MACE-MPA-0 (machine-learned potential) gives a Ce-on-Ti substitution (12-fold site) in Te4 Ti5 [No. 87] (1 in 15) a substitution energy E_sub of 0.81 eV.
HSE06 gives CaLa2SbN [P4/mmm] a density of electronic states g(E) within roughly 0.4 eV on either side of the Fermi level of 0.519 states/eV per atom.
r²SCAN predicts that the ordered AlP0.4As0.6 (100) surface [No. 5] (4.4 Å film) has an electron affinity of 4.73 eV.
r2SCAN+rVV10 gives a Zn-on-W substitution in CaWO4 (calcium tungsten oxide) [No. 15] (1 in 4) a calculated energy gap between occupied and unoccupied states of 1.303 eV.
r²SCAN predicts that the C14 Nb2Ni3Si (10-10) surface (4.2 Å film) has a mean nearest-neighbor separation of 2.393 Å, a film thickness (nucleus to nucleus) of 2.643 Å and a shortest nearest-neighbor distance of 2.323 Å.
r²SCAN predicts that the Ni1 P1 Rh1 (10-10) surface [No. 189] (10.2 Å film) has a density of electronic states g(E) within roughly 0.2 eV on either side of the Fermi level of 0.608 states/eV per atom.
PBEsol predicts that Ga1 In1 Sr1 Zn2 [No. 44] has a bulk modulus B0 of 56 GPa.
SOGGA gives Bi2 In2 Sb2 Te9 [No. 12] a density of electronic states g(E) within roughly 0.4 eV on either side of the Fermi level of 0.214 states/eV per atom.
LDA predicts that V8 Zn1 [No. 139] has a density of electronic states g(E) within roughly 0.4 eV on either side of the Fermi level of 1.265 states/eV per atom.
r2SCAN+rVV10 gives a Ge-on-Al substitution in Al2 Hf1 Nb2 [No. 127] (1 in 12) a substitution energy E_sub of -1.02 eV.
r²SCAN predicts that Cu1 Sb3 Zr2 [No. 115] has a density of electronic states g(E) within roughly 0.4 eV on either side of the Fermi level of 0.502 states/eV per atom.
r2SCAN+SOC gives a neutral Pd antisite on the Mg site in Cu1 Mg1 Pd2 [No. 123] (32-atom cell) a density of electronic states g(E) within roughly 0.4 eV on either side of the Fermi level of 0.273 states/eV per atom.
LDA gives Au3 Co1 Ni2 Sn6 [No. 12] (remark: doubtful: it includes the strain energy of another functional's geometry) a heat of formation of -0.27 eV/atom.
r²SCAN predicts that Ni substituting for Al in L12 TiAl3 [Pm-3m] (1 in 24) has a unit-cell parameter a of 3.937 Å, an average bond length at the dopant site (12 nearest neighbors) of 2.730 Å and a lattice volume change on a per-atom basis of -1.426 %.
PBEsol gives Ca1 H6 Ru1 Sr1 [No. 216] a transverse elastic wave velocity in the polycrystal of 3.041 km s⁻¹ and a Debye temperature from elastic constants of 451.7 K.
SevenNet-0 (machine-learned potential) predicts that a neutral V vacancy (site 2 of 2) in V2WTa2C5 [R3m] (40-atom cell, from the pure elements) (remark: doubtful: the cells may differ in a second way, such as a distortion that only some of them made, so their differences needn't come from the stated change) has a ΔEf of 3.66 eV.
r²SCAN predicts that MgIn8 [I4/mmm] has a volume per atom of 25.5 Å3/atom.
HSE06 predicts that a N-on-O substitution (site 3 of 3) in O5 Y2 Zr1 [No. 15] (1 in 20) has a calculated largest spacing between adjacent energy levels near the Fermi level of 2.747 eV, a calculated energy gap between occupied and unoccupied states of 2.747 eV, a net μ_spin per cell of 1 μ_B and a maximum local spin moment of 0.742 μ_B.
r²SCAN predicts that a neutral vacant Mn site in Al1 Mn2 Si1 [No. 123] (32-atom cell) (remark: doubtful) has a mean radial displacement of the defect's first coordination shell (positive outward) of -0.087 Å and a largest host-atom relaxation distance of 0.125 Å.
PBEsol+DMFT predicts that Ag2 Mo1 Te4 [No. 111] has a max. long-lived d moment (PM state) of 0.062 μ_B, a maximum equal-time d-shell moment of 1.788 μ_B and a quasiparticle mass enhancement factor m*/mb of 1.048.
rMS-RPBEl predicts that neutral interstitial In in As1 Ga4 In3 P6 [No. 8] (28-atom cell) has a calculated largest spacing between adjacent energy levels near the Fermi level of 0.883 eV and a calculated energy gap between occupied and unoccupied states of 0.000 eV.
PBEsol predicts that Br6 Cd6 Cl11 Cs6 S1 [No. 12] has a calculated energy gap between occupied and unoccupied states of 0.388 eV.
r²SCAN predicts that Ag1 In1 O8 S2 [No. 12] has a volumetric mass density of 4.257 g/cc, a mean nearest-neighbor separation of 1.600 Å, a unit-cell parameter a of 8.214 Å, a b-axis lattice constant of 5.337 Å, a cell parameter along the c axis of 7.383 Å and a β (conventional cell) of 90.11 °.
HSE06 gives Ag1 La1 Y1 Zn1 [No. 99] a calculated E_gap of 0.00 eV.